NOZr4 (I41md)
functional: TPSS
remark: doubtful: the average over energy may be far from the value at the Fermi level itself, and can even change the other way
density of states within about 0.4 eV of the Fermi energy: 0.498 states/eV per atom

Al2As3In2N (P-4m2)
functional: DFT (PBEsol)
volume per atom: 22.0 A^3/atom

silver copper antimonide (AgCu2Sb4) (R-3m)
functional: HISS
remark: doubtful
density of states within about 0.2 eV of the Fermi energy: 0.394 states/eV per atom

Ni2In-type MnFeGe (P63/mmc)
functional: DFT (r2SCAN)
volume per atom: 13.3 A^3/atom

CdMgSeTe (R3m)
functional: GLLB-SC
calculated minimum direct energy gap: 2.215 eV

C4Cl6 (C2/m), at 1.5 GPa
functional: vdW-DF3-opt1
volume per atom: 19.6 A^3/atom

Ca2CoAu3 intermetallic (C2/m)
functional: HISS
density of states within about 0.4 eV of the Fermi energy: 0.361 states/eV per atom
highest spin magnetic moment among all atomic sites: 2.020 μ_B

Al2B2P3As (P3m1)
functional: PET-MAD-S 1.6 (machine-learned potential)
Hill shear modulus: 67.67 GPa
E_Hill: 166.3 GPa
elastic stiffness coefficient c11: 181.4 GPa
elastic stiffness coefficient c12: 45.26 GPa
elastic stiffness coefficient c13: 49.09 GPa
elastic stiffness coefficient c33: 289.5 GPa

ScRuSn5 intermetallic (P4/mmm)
functional: DFT (PBEsol)
remark: without LO-TO splitting
highest Γ-point phonon frequency: 184 cm-1

tetradymite-type Sb2SeTe2, +1.8% shear strain between [1-100] and [0001]
functional: r²SCAN+D3(BJ)
E_strain: 0.525 meV per atom
σ_shear: 0.288 GPa

Ag3HSe (Pm-3m), on the lattice of Na3SeH
functional: mTASK
calculated electronic band gap: 0.00 eV

Se6TaTe2W3 (P-6m2)
functional: rev-vdW-DF2
volume per atom: 21.9 A^3/atom

Al2Ga3N4Sb (Cm)
functional: PET-OMat-S (machine-learned potential)
volume per atom: 13.7 A^3/atom

C6H4ClNO (P21)
functional: GAM
remark: doubtful: it includes the strain energy of another functional's geometry
formation energy: -0.06 eV atom⁻¹

zinc cadmium telluride (ZnCdTe2) (P-4m2), +3% uniaxial strain along [110], other dimensions held
functional: DFT (r2SCAN)
CBM effective mass: 0.09 m_0

cesium yttrium cadmium chloride (CsYCdCl6) (P312)
functional: DFT (PBEsol)
volume per atom: 34.2 A^3/atom